First-principles data

With PBE, we obtain for IrCo3 (Cmc21) a unit-cell edge length a of 8.292 Å, a b-axis length of 5.134 Å, a unit-cell parameter c of 4.494 Å, a crystal density of 12.81 g/cm^3, an average nearest-neighbor distance of 2.524 Å and a separation of the closest pair of atoms of 2.522 Å. Calculations on TaTiSi2 (Immm, #71) with PBE yield a lowest zone-center optical phonon frequency (negative if imaginary) of 47.39 cm⁻¹. With PBE, we obtain for the (001) surface of MgSiO3 (C2/m) (11.1 Å film) a specific surface energy of 1.5 J/m². Calculations on the (11-20) surface of TiAl (P-6m2) (10.1 Å film) with PBEsol yield a density of states within about 0.2 eV of the Fermi energy of 0.849 states/eV per atom. With PBEsol, we obtain for Al6As2PSb3 (Pmm2, #25) a compression modulus of 63 GPa. Calculations on a (111) slab of antifluorite SnMg2 (Fm-3m, #225) (11.8 Å film) with PBE yield an electron affinity of 3.2 eV. With PET-OMat-S (machine-learned potential), we obtain for NiTiGe2 (Pmn21, #31) a V/N of 15 Å³/atom. Calculations on MoWTa (Fmm2, #42) with PBEsol yield a density of states within about 0.2 eV of the Fermi energy of 0.476 states/eV per atom and a mean magnitude of the group velocity on the Fermi surface of 7.773 10⁵ m/s. With PBE, we obtain for a neutral aluminum antisite on the nitrogen site in antiperovskite AlSc3N (40-atom cell) a density of states within about 0.4 eV of the Fermi energy of 0.468 states/eV per atom. Calculations on a silicon atom occupying a phosphorus lattice site in AlInPAs (R3m, #160) (under +3% of biaxial strain in the (0001) plane (on the ordered crystal's own axes), 1 in 7) with PBEsol yield a unit-cell edge length a of 4.195 Å, a unit-cell parameter c of 19.81 Å, a doped-site bond distance d_avg, averaged over the 4 nearest neighbours of 2.531 Å and a change in cell volume per atom of 0.372 %. Calculations on a neutral platinum vacancy defect in 1T-PtSSe (27-atom cell) with PBE+D3(BJ) yield an average outward displacement of the defect's nearest neighbors of 0.131 Å and a maximum host-atom displacement of 0.470 Å. Calculations on a neutral lanthanum antisite on the molybdenum site in Chevrel-phase Mo6LaS8 (30-atom cell, from the pure elements) with PET-OMat-S (machine-learned potential) yield an E_f of 0.5 eV. With PBEsol, we obtain for ScIn3O6 (R3, #146) a unit-cell edge length a of 5.464 Å, a unit-cell parameter c of 14.50 Å, a crystal density of 6.449 g/cm^3, an average nearest-neighbor distance of 2.104 Å and an In–neighbour distance averaged over the 6 closest atoms of 2.197 Å. Calculations on a neutral ruthenium antisite on the manganese site (next to 4 Mn and 4 Si) in inverse Heusler RuMn2Si (32-atom cell) with PBE (remark: doubtful) yield a density of states within about 0.4 eV of the Fermi energy of 0.481 states/eV per atom, a spin polarization near the Fermi level of 78.56 %, a net magnetic moment of the simulation cell (spin only) of 17.05 μB and a maximum spin magnetic moment on a single atom of 2.646 μB. With MACE-MPA-0+D3(BJ) (machine-learned potential), we obtain for a neutral As-on-Ga antisite in In3GaPAs3 (R3m) (32-atom cell, from the pure elements) an E_f of 1.5 eV. With PBE, we obtain for a lithium atom occupying a germanium lattice site (3-fold site) in a sheet of Ge2PBr (12.5% Li) (remark: doubtful) a net magnetic moment of the simulation cell (spin only) of 0.280 μB and a maximum spin magnetic moment on a single atom of 0.035 μB.